r²SCAN predicts that Al5InLa5 in No. 187 has an interband imaginary permittivity ε″ at 3 eV of 13 and an interband imaginary permittivity ε″ at 5 eV of 6.8.
r²SCAN predicts that PtMg2Ca in No. 62 has an interband imaginary permittivity ε″ at 3 eV of 5.9 and an interband imaginary permittivity ε″ at 5 eV of 3.7.
r²SCAN gives In6ScLa5 in No. 71 an interband imaginary permittivity ε″ at 3 eV of 11 and an interband imaginary permittivity ε″ at 5 eV of 6.0.
r²SCAN predicts that Cu2Pt2Ge in No. 166 has an interband imaginary permittivity ε″ at 3 eV of 9.3 and an interband imaginary permittivity ε″ at 5 eV of 8.5.
r²SCAN gives Ni6LaGe4 in No. 187 an interband imaginary permittivity ε″ at 0.5 eV of 78, an interband imaginary permittivity ε″ at 0.75 eV of 42, an interband imaginary permittivity ε″ at 1 eV of 27, an interband imaginary permittivity ε″ at 1.25 eV of 21, an interband imaginary permittivity ε″ at 1.5 eV of 21 and an interband imaginary permittivity ε″ at 2 eV of 18.
r²SCAN predicts that Ba2RhIrSn4 in Amm2 has an interband imaginary permittivity ε″ at 0.5 eV of 41, an interband imaginary permittivity ε″ at 0.75 eV of 30, an interband imaginary permittivity ε″ at 1 eV of 21, an interband imaginary permittivity ε″ at 1.25 eV of 17, an interband imaginary permittivity ε″ at 1.5 eV of 12 and an interband imaginary permittivity ε″ at 2 eV of 9.4.
r²SCAN gives PtPd2Sr2 in No. 15 an interband imaginary permittivity ε″ at 3 eV of 11 and an interband imaginary permittivity ε″ at 5 eV of 6.5.
r²SCAN gives AuCoLa2C in No. 123 an interband imaginary permittivity ε″ at 0.5 eV of 69, an interband imaginary permittivity ε″ at 0.75 eV of 27, an interband imaginary permittivity ε″ at 1 eV of 23, an interband imaginary permittivity ε″ at 1.25 eV of 26, an interband imaginary permittivity ε″ at 1.5 eV of 21 and an interband imaginary permittivity ε″ at 2 eV of 16.
r²SCAN predicts that AuYSb in No. 194 has an interband imaginary permittivity ε″ at 0.5 eV of 12, an interband imaginary permittivity ε″ at 0.75 eV of 11, an interband imaginary permittivity ε″ at 1 eV of 22, an interband imaginary permittivity ε″ at 1.25 eV of 25, an interband imaginary permittivity ε″ at 1.5 eV of 23 and an interband imaginary permittivity ε″ at 2 eV of 22.
r²SCAN predicts that Sn4Al in No. 13 has an interband imaginary permittivity ε″ at 0.5 eV of 194, an interband imaginary permittivity ε″ at 0.75 eV of 135, an interband imaginary permittivity ε″ at 1 eV of 81, an interband imaginary permittivity ε″ at 1.25 eV of 59, an interband imaginary permittivity ε″ at 1.5 eV of 41 and an interband imaginary permittivity ε″ at 2 eV of 23.
r²SCAN gives Y4Ir2InGe4 in C2/m an interband imaginary permittivity ε″ at 3 eV of 16 and an interband imaginary permittivity ε″ at 5 eV of 9.1.
r2SCAN+rVV10 gives FeSrC in No. 129 an interband imaginary permittivity ε″ at 0.5 eV of 72, an interband imaginary permittivity ε″ at 0.75 eV of 32, an interband imaginary permittivity ε″ at 1 eV of 14, an interband imaginary permittivity ε″ at 1.25 eV of 11, an interband imaginary permittivity ε″ at 1.5 eV of 15 and an interband imaginary permittivity ε″ at 2 eV of 14.